Simulation summary

GaAs (001) covered by Cr3Si was studied in DFT (r2SCAN), where its specific interface energy γi equals 2.12 J/m^2.